scandium trialuminide [Pm-3m], P at a vacancy trap on the Al sublattice; RPBE on rescaled r2SCAN geometries (remark: not checked against measurements); log10 of the vacancies per host atom needed to trap half of the P (100 °C) -38.8; log10 of the vacancies per host atom needed to trap half of the P (400 °C) -21.8; log10 of the vacancies per host atom needed to trap half of the P (800 °C) -14.0